Computed values

Compound & Symmetry & System & Method & Result \\
\hline
trigonal Ti3CN & P3m1 & - & r2SCAN & compression modulus 187 GPa \\
tetragonal CuInHfS4 & P4_122 & - & DD-r2SCANH with spin-orbit coupling & lowest direct band-to-band transition energy minus band gap in DD-r2SCANH 0.00 eV \\
cubic Re25Ga4 & I-43m & face: (1 0 0) & r2SCAN & average surface energy γ_avg of the Wulff particle 2.73 J/m²; proportion of the equilibrium particle surface occupied by the dominant facet type 51 %; flatness of the equilibrium crystal habit 1; crystal elongation from the Wulff construction 1; sphericity of the equilibrium crystal shape 0.95; energy of formation of a 5 nm nanocrystal 0.360 eV atom⁻¹ \\
rhombohedral TiNbO3 & R-3 & - & r2SCAN & E_f -2.8 eV atom⁻¹ \\
trigonal SrSi4O9 & P321 & - & r2SCAN & calculated E_g 5.5 eV \\
Rb2GdScO4 & Pnnm & - & r2SCAN+rVV10 & V/N 16 Å3/atom \\
hexagonal Ti8Ta4Sn5C8 & P-6m2 & - & r2SCAN & E_f -0.8 eV atom⁻¹ \\
monoclinic Bi2Cu4O5 & C2 & - & r2SCAN & D_calc 7.92 g/cm³; formation energy ΔE_cp relative to the most competing phases 51 meV per atom; cohesive energy (E_coh) 3.95 eV atom⁻¹ \\
hexagonal Ag3Nb4S8 & P6_3mc & - & r2SCAN & compression modulus 88 GPa \\
trigonal Bi2Te & P-3m1 & - & r2SCAN+D4 & E_f -0.2 eV atom⁻¹ \\
rhombohedral Y2RuIr3 (10-17) & R-3m & - & r2SCAN & electron work function 3.5 eV \\
triclinic Cu(NO3)2 (copper dinitrate) & P-1 & - & r2SCAN+U+rVV10 & shear elastic modulus 9 GPa; Young's modulus 21 GPa \\
orthorhombic RuIr3O8 & Immm & - & r2SCAN & V/N 11 Å3/atom \\
orthorhombic CuInZrSe2S & Cmcm & - & HSE06 & calculated smallest direct band-gap energy E_g,dir 0.58 eV; calculated electronic band gap E_g with SOC included 0.57 eV \\
tetragonal PbCu15ZnGa8Al7Te32 & P-4 & - & HSEsol & E_f -0.4 eV atom⁻¹ \\
trigonal CsScPt3 (0001) & P-3m1 & - & r2SCAN+rVV10 & surface formation energy 0.1 J/m² \\
Ba2Ti7O10 & I4/mmm & - & r2SCAN & V/N 13 Å3/atom \\
YZrRe2Os2 & C2/m & (101) surface & r2SCAN & electron work function 3.9 eV \\
tetragonal HfFeCo2 & P4/mmm & - & r2SCAN & compression modulus 167 GPa \\
Ac4Co3GaO12 & P-1 & - & r2SCAN+U & E_f -2.7 eV atom⁻¹ \\
hexagonal Zr36TiAl17C18 & P-6m2 & - & r2SCAN & total magnetic moment per atom 0.0 Bohr magnetons per atom \\
orthorhombic BaLa4Cu4Au & Cmcm & - & PBEsol & calculated E_g 0.0 eV \\
ZnHfO3 & R3c & (01-12) surface & r2SCAN & surface formation energy 1.5 J/m² \\
Pd11Ag24As & Cm & - & r2SCAN & compression modulus 121 GPa \\